r²SCAN gives C2N3Ta5 (R-3m) a DOS within ~0.2 eV of EF of 0.372 states/eV per atom.
GGA-PBEsol predicts that O9Pb3Ti2Zr (Cm) has a V/N of 13.1 Å³/atom.
r²SCAN gives O7Sr3Zr2 (I4/mmm) a V/N of 15.0 Å³/atom.
GGA-PBE predicts that CdO6Zn5 (Cm) (biaxial ε∥ = -3%, (010) plane) has a unit cell dimension a of 11.88 Å, a unit-cell parameter b of 3.443 Å, a unit-cell edge length c of 7.684 Å, a theoretical density of 5.845 g/cm^3, a ⟨dNN⟩ of 1.997 Å and a min. O–1NN distance of 1.958 Å.
GGA-PBEsol predicts that GaInS3 (P63/mmc) has a V/N of 21.1 Å³/atom.
PET-OMAD-S (machine-learned potential) gives GeN2Zr (P-6m2) a V/N of 12.2 Å³/atom.
PET-MAD-S 1.6 (machine-learned potential) gives O6Se2Sn (Pa-3) (-1.5% uniaxial deformation along [001]) a strain energy of 0.284 meV per atom and a uniaxial stress (tension positive) of -0.415 GPa.
rev-vdW-DF2 gives GaVGe2 (R3m) a formation enthalpy of 0.18 eV per atom.
r2SCAN+D3(BJ) gives GeBr4 (germanium tetrabromide) (P-43m) (remark: doubtful) an electron effective mass of 0.55 mₑ.
DFT-LDA predicts that Se2SnZn (P4mm) has a computed electronic band gap of 0.00 eV.
MACE-MPA-0 (machine-learned potential) gives ordered Cd0.5Hg0.5S (P-4m2) a lowest q = 0 optical phonon frequency ν_opt (minus sign if imaginary) of 33.34 cm⁻¹.
MEAM (force field) predicts that Co6Fe7Ni (P2/m) (biaxial ε∥ = +0.5%, (001) plane) has a V/N of 11.7 Å³/atom.
PBE+rVV10L predicts that ordered Hf0.5Ti0.5VO4 (Imm2) has a DOS within ~0.4 eV of EF of 0.330 states/eV per atom, a spin polarization P close to the Fermi level of 89.11 % and a max. atomic spin moment ms of 1.003 Bohr magnetons.
vdW-DF-cx gives CuGaCr4S8 (F-43m) (remark: doubtful) a DOS within ~0.4 eV of EF of 0.122 states/eV per atom and a spin polarization P close to the Fermi level of 39.10 %.
r2SCANh predicts that In3O6Sc (R3) has a computed minimum direct band gap of 3.874 eV.
MACE-MPA-0+D3(BJ) (machine-learned potential) predicts that huntite-type B4O12Sc3Y has a formation enthalpy of -3.24 eV per atom.
GW (G0W0@PBE) predicts that Na2S (sodium sulfide) (P42/mnm) (remark: doubtful: the k-mesh, or the interpolation on it, may be too coarse) has a computed electronic band gap of 2.73 eV.
r²SCAN gives AlO6Y3 (R3) (biaxial ε∥ = +1.6%, (0001) plane) a computed minimum direct band gap of 4.998 eV.
HSE predicts that ordered Sn0.75Ge0.25O (Cm) has a computed electronic band gap of 2.19 eV.
MS2 gives ZrHfN2 (P4/mmm) a DOS within ~0.2 eV of EF of 0.298 states/eV per atom and an average vF of 10.51 10⁵ m/s.
DFT-LDA gives Ba4O8SnTi (C2/m) a theoretical density of 6.517 g/cm^3, a ⟨dNN⟩ of 2.185 Å, a unit cell dimension a of 13.78 Å, a unit-cell parameter b of 4.048 Å, a unit-cell edge length c of 8.065 Å and an angle β between the conventional lattice vectors a and c of 107.0 degrees.
SCAN gives CoRuSi4 (P4/mmm) (at 16 gigapascals) a computed electronic band gap of 0.00 eV.
GGA-PBE predicts that Ge2N4Si (R3m) (biaxial ε∥ = -0.75%, (0001) plane) has a computed electronic band gap of 1.92 eV.
GGA-PBEsol predicts that SiGe (P3m1) has an elastic tensor component C33 of 173.2 GPa, an elastic tensor component C44 of 51.21 GPa, a νH of 0.217, a Vickers hardness HV from an empirical formula of 8.582 GPa, a longitudinal sound speed in the polycrystalline material of 6.328 km/s and a polycrystalline transverse sound velocity of 3.803 km/s.
EAM (force field) predicts that CoAl (cobalt aluminide) (P213) (+1% uniaxial deformation along [001]) has a V/N of 13.9 Å³/atom.
revPBE gives Ga2Al3P2As3 (R3m) a computed electronic band gap of 1.04 eV.
SCAN gives WReS2Se2 (P-6m2) (at 2 GPa) (remark: doubtful) a DOS at the Fermi level of 0.336 states/eV per atom.
WC predicts that N6Nb4TaV (P4/mmm) (at 5 gigapascals) has a DOS within ~0.4 eV of EF of 0.502 states/eV per atom, a spin polarization P close to the Fermi level of 7.55 % and a max. atomic spin moment ms of 0.965 Bohr magnetons.
GGA-PBE gives Ba3HfO9Sn2 (P4/mmm) a V/N of 14.6 Å³/atom.
SevenNet-l3i5 (machine-learned potential) predicts that ScAlSi2O7 (C2) (-1.5% biaxial strain in the (100) plane) has a V/N of 10.5 Å³/atom.
GGA-PBE predicts that ordered HgS0.2Se0.8 (R3m) (+1% uniaxial deformation along [0001]) has a computed electronic band gap of 0.00 eV.
MACE-MPA-0 (machine-learned potential) gives MnFePt2 (I-4m2) a V/N of 14.4 Å³/atom.